Calculated properties

According to DFT-r2SCAN, V_Ga^0 in ordered In0.6Ga0.4N (space group Imm2) (30 atoms per supercell) (remark: doubtful: the cell may not be fully relaxed) has a highest spin moment of any atom of 0.644 μB.
According to DFT-PBEsol, V_Ni^0 in MoNiB2 (space group P2_1/m) (vs. pure elements, 32 atoms/cell) has an energy of formation of 1.74 eV.
According to DFT-PBEsol, a slab model of the (110) surface of Y8RuCu2 (thickness ≈ 10 Å, indices referred to the ordered cell, Lu substituted for the outermost Y) has an E_vac − EF of 3.09 eV.
According to r2SCAN+D3(BJ), N_i^0 in ordered NbS0.5Se1.5 (space group P-6m2) (36 atoms per supercell) has an average DOS within approximately ±0.4 eV of the Fermi level of 0.581 states/eV per atom.
According to PET-OMat-S (machine-learned potential), NiPt3S4 (space group Fmmm) has a polycrystalline shear wave velocity of 2.035 km s⁻¹ and a ΘD (elastic) of 259.4 K.
When Sr2TiO4 (I4/mmm) is measured, a = 3.884, c = 12.6 Å (K2MgF4 type). At the DFT-HSE06 level, Ruddlesden-Popper Sr2TiO4 (space group I4/mmm) shows a length of lattice vector a of 3.882 Å and a cell length c of 12.54 Å.
At the DFT-r2SCAN level, Zn_Pt in Cr3Si-type Nb3Pt (on 1 of 8 sublattice sites) shows a length of lattice vector a of 5.168 Å, a doped-site bond distance d_avg, averaged over the 12 nearest neighbours of 2.857 Å and a relative variation of the volume per atom of -0.170 %.
According to vdW-DF-cx, Ta2W3Al6 (space group Amm2) (remark: doubtful: it includes the strain energy of another functional's geometry) has an E_mix (ref. Ta5Al6 and W5Al6, both Cmmm) of -7.037 meV/atom.
According to DFT-r2SCAN, Sc4FeCo3 (1 0 0) (space group I4/mmm) (10.8 Å thin film) has an average nearest-neighbor distance of 2.623 Å, a slab thickness between the outermost nuclei of 9.186 Å and a shortest interatomic distance of 2.510 Å.
At the EAM (force field) level, TaAu5 (space group P-62m) (remark: without LO-TO splitting) shows a maximum zone-center phonon frequency (no LO-TO splitting) of 117 cm^-1.
According to DFT-PBEsol, VCr2Mn (space group I4/mmm) has a formation energy from the elements of -0.12 eV per atom.
At the DFT-r2SCAN level, Sc2Ni2In (1 0 0) (space group P4/mbm) (7.1 Å thin film) shows a surface energy γ of 1.57 J/m².
At the DFT-r2SCAN level, Ag_Ta (site 1 of 2) in 4Hc-TaSe2 (space group P6_3mc) (on 1 of 12 sublattice sites) (remark: doubtful: it includes the strain energy of another functional's geometry) shows a ΔE_sub of 3.65 eV.
At the HISS level, RbCl2F (0 1 0) (space group Cm) (11.5 Å thin film) (remark: doubtful: it includes the strain energy of another functional's geometry) shows a surface energy γ of 0.12 J/m².
According to DFT (LDA), Ti2VC3 (1 0 0) (space group I4/mmm) (9.0 Å thin film) has an E_vac − EF of 4.35 eV.
At the r2SCAN+rVV10 level, BaLaSi2 (space group Cmcm) (remark: doubtful: it includes the strain energy of another functional's geometry) shows a formation energy from the elements of -0.69 eV per atom.